formula & symmetry & case & method & remark & result & measured \\
\hline
SrCaTa$_{2}$O$_{6}$ & I-42m & - & DFT-r2SCAN & - & V/N 13 Å³ per atom & - \\
In$_{5}$GaSe$_{6}$ & - & two-dimensional structure & PBE0@PBE & doubtful & valence band maximum below the vacuum level 6.7 eV & - \\
SrAuAs & P6$_{3}$/mmc & - & DFT-r2SCAN & - & calculated E$_{g}$ 0.0 eV & - \\
Sc$_{2}$HfO$_{5}$ & Cmc2$_{1}$ & uniaxial strain ε = -2.4% along [100] & DFT-PBEsol & - & maximum distance from O to its first-shell neighbors 2.285 angstrom; mean strain normal to the load axis 0.783 % & - \\
cubic perovskite BiFeO$_{3}$ & - & - & DFT-r2SCAN & - & magnetization M 0.8 μB per atom & BiFeO3 (perovskite): saturation moment per atom = 0.01 μB (in a saturating field, 5 K, weak ferromagnetism of canted antiferromagnet, epitaxial film, SQUID magnetometry) \\
GaScB$_{2}$N$_{4}$ & Cm & at the lattice parameters of GaAlB$_{2}$N$_{4}$ & DFT-PBEsol & without LO-TO splitting & highest optical phonon frequency at Γ 1068 cm^-1 & - \\
Co$_{5}$Ag$_{2}$Cu & P3m1 & (0001) biaxial strain, ε = -0.75% & DFT-PBEsol & - & relative change in the (0001) interplanar spacing 0.526 % & - \\
ScVAs2 & R-3m & +0.8% biaxial strain in the (0001) plane & DFT-PBEsol & - & mean density of states in a window of roughly ±0.2 eV centred on E$_{F}$ 0.956 states/eV per atom; average Fermi velocity 2.095 10⁵ m/s; spin polarization near the Fermi level 73.54 %; maximum site-projected spin moment 1.593 μB; total energy per atom referenced to zero strain 1.002 meV per atom; average in-plane stress (tensile positive) 1.246 GPa & - \\
Heusler MnCo$_{2}$Ge & - & - & DFT-PBEsol & - & mean density of states in a window of roughly ±0.2 eV centred on E$_{F}$ 0.321 states/eV per atom; average Fermi velocity 5.013 10⁵ m/s; spin polarization near the Fermi level 97.59 %; shear modulus (VRH average) 103.3 GPa; modulus of elasticity (Hill average) 269.4 GPa; elastic stiffness coefficient c$_{11}$ 312.6 GPa & - \\
PdPt$_{3}$GeSi$_{3}$ & Pm & - & LAK & - & mean density of states in a window of roughly ±0.2 eV centred on E$_{F}$ 0.239 states/eV per atom & - \\
SnGe & Imm2 & (001) biaxial strain, ε = +0.5% & PET-OMAD-S (machine-learned potential) & - & total energy per atom referenced to zero strain 0.316 meV per atom; average in-plane stress (tensile positive) 0.352 GPa & - \\
Zr3Co3Ge2Si & P-6 & - & MACE-MPA-0 (machine-learned potential) & without LO-TO splitting & highest optical phonon frequency at Γ 378 cm^-1 & - \\